First-principles data

Ge9Si5 in Cm, neutral Ge vacancy (site 1 of 9), 42-atom cell, Si-rich | r2SCAN+rVV10 (remark: doubtful: it includes the strain energy of another functional's geometry) | formation energy 3.2 eV
M'-LuTaO4 in P2/c, neutral Ta vacancy, 24-atom cell, from the pure elements | r²SCAN | formation energy 17.9 eV
Ta3Mo in Fm-3m, neutral Ta vacancy (next to 8 Ta), 32-atom cell, Ta-rich | PET-MAD-S 1.6 (machine-learned potential) | formation energy 2.2 eV
CaSnN2 in I-42d, neutral calcium interstitial, 32-atom cell, from the pure elements | GGA-PBEsol | formation energy 2.1 eV
Mn5Al in Cmmm, neutral manganese vacancy (site 1 of 3), 36-atom cell, Mn-rich | PET-OMat-S (machine-learned potential) | formation energy 1.5 eV
Ni2InSn in Pmm2, neutral Sn vacancy (site 2 of 3), 24-atom cell, from the pure elements | r²SCAN | formation energy 2.5 eV
NdFe4Al8 in I4/mmm, neutral aluminum vacancy (14-fold site), 26-atom cell, from the pure elements | rMS-RPBEl (remark: doubtful: it includes the strain energy of another functional's geometry) | formation energy 2.4 eV
HfTeSe4 in C2/m, neutral Te vacancy, 36-atom cell, from the pure elements | HSE06+D3(BJ) (remark: doubtful: it includes the strain energy of another functional's geometry) | formation energy 1.7 eV
Co3Ni3Cu in P63/m, neutral nickel vacancy, 28-atom cell, from the pure elements | r²SCAN | formation energy 1.6 eV
Hf2PdNi3Al2 in P-4m2, neutral nickel-on-hafnium antisite, 32-atom cell, from the pure elements | r²SCAN | formation energy 1.8 eV
Ir3B2 in Fdd2, neutral iridium vacancy (site 1 of 2), 30-atom cell, B-rich | rev-vdW-DF2 (remark: doubtful: it includes the strain energy of another functional's geometry) | formation energy 1.5 eV
Pd3AgCu2 in P4/mmm, neutral H interstitial, 24-atom cell, from the pure elements | MS-B86bl (remark: doubtful: it includes the strain energy of another functional's geometry) | formation energy 0.1 eV